Compound  System  Theory  Remark  Result
gaseous Fe(C10H14O2)(CO)3 (C10H14O2 has SMILES CC(=O)OC1=CC(C)(C)CC=C1)  from the crystal with space group P-1, 2 formula units per primitive cell  rev-vdW-DF2  -  dipole moment 4.36 D; lowest harmonic wavenumber 34 cm-1; mean Fe-C bond length 1.948 Å
gas-phase abstraction ScCp2Cl + CH3 → ScCp2 + CH3Cl  -  ωB97X-D3(BJ)  -  Hirshfeld charge on the Sc in the first product 0.34 e; C-Cl distance (new bond in the second product) 1.77 Å; C-Cl Mayer bond order (new bond in the second product) 0.97; Hirshfeld charge on the C in the second product -0.08 e
(110) face of GaAs with no preadsorbed species  etch step *GaF2 + HF(g) → *GaF2-F + H (on 1 As), where F is shared with Ga (HF splitting its H-F bond; once the site has reacted with 2 HF), 1.35 nm² cell  transition-state theory on r2SCAN+rVV10  not checked against measurements; a barrierless path may exist; the molecule first splits at other atoms  log10 of the rate constant of crossing the barrier in s⁻¹ (from an intermediate, 25 °C) 4.2; log10 of the rate constant of crossing the barrier in s⁻¹ (from an intermediate, 250 °C) 7.6; log10 of the rate constant of crossing the barrier in s⁻¹ (from an intermediate, 600 °C) 9.4
amorphous In-Ga-Zn-O (In:Ga:Zn = 1:1:4)  O atom (bonded to 1 In, 1 Ga and 1 Zn at 1.84 to 2.20 Å), defect-free, quenched sample 6  r²SCAN  such values missed their lab check; a learned potential made the glass  quadrupole coupling C_Q of ¹⁷O 3.75 MHz; field-gradient asymmetry η 0.37